Computed values

PBEsol run on monoclinic Zr4ZnIn (100) in C2/m, 14.6 Å film finished: surface energy per unit area = 2.25 J m⁻²
LDA run on CaCuAs in P-6m2, (11-20) surface, 8.1 Å film (remark: doubtful: it includes the strain energy of another functional's geometry) finished: surface energy per unit area = 1.16 J m⁻²
HSE06 run on Ir3Rh2 in I4/mmm, (110) surface, 5.7 Å film (remark: doubtful: it includes the strain energy of another functional's geometry) finished: surface energy per unit area = 3.11 J m⁻²
r2SCAN run on monoclinic Pd5S2 (001) in C2/c, 5.3 Å film finished: surface energy per unit area = 0.77 J m⁻²
PBEsol run on Mg5Pd6Sn in P2/m, (001) surface, 19.9 Å film finished: surface energy per unit area = 1.29 J m⁻²
PBEsol run on rhombohedral LaIr2PdAl4 (10-10) in R-3m, 4.9 Å film finished: surface energy per unit area = 1.54 J m⁻²
LDA run on monoclinic Zr2TiC2 (010) in C2/m, 4.7 Å film (remark: doubtful: it includes the strain energy of another functional's geometry) finished: surface energy per unit area = 2.08 J m⁻²
r2SCAN run on orthorhombic magnesium orthogermanate (010) in Pbam, 4.5 Å film (remark: doubtful: the reference from which the result counts may be unsound) finished: surface energy per unit area = 1.62 J m⁻²
r2SCAN run on Hf3Mn2Pd in P4/mmm, (110) surface, 9.0 Å film finished: surface energy per unit area = 1.73 J m⁻²
optB88-vdW run on cubic TiPtCuAl (110) in F-43m, 10.8 Å film (remark: doubtful: it includes the strain energy of another functional's geometry) finished: surface energy per unit area = 1.80 J m⁻²
r2SCAN run on CdHg2Zn2Te5 in R3m, (010) surface, 6.7 Å film finished: surface energy per unit area = 0.23 J m⁻²
PBEsol run on orthorhombic NbIr (100) in Pmma, 6.8 Å film finished: surface energy per unit area = 2.63 J m⁻²
HSE06 run on Sc4Co2Cu in R-3m, (0001) surface, 7.0 Å film (remark: doubtful: it includes the strain energy of another functional's geometry) finished: surface energy per unit area = 1.16 J m⁻²
WC run on cubic RhCoAl2 (110) in Fm-3m, 16.4 Å film (remark: doubtful: it includes the strain energy of another functional's geometry) finished: surface energy per unit area = 2.11 J m⁻²
PBEsol run on rhombohedral Ba2AgCu (11-20) in R3m, 9.2 Å film finished: surface energy per unit area = 0.55 J m⁻²
MEAM (force field) run on tetragonal Ti3Pt5 (110) in P4/mmm, 4.7 Å film finished: surface energy per unit area = 2.10 J m⁻²